Simulation summary

[r2SCAN+rVV10] TlCaF₃ [No. 74]: volume = 17.1 Å³ per atom
[PBEsol] ScTc₃C [No. 221]: volume = 13.7 Å³ per atom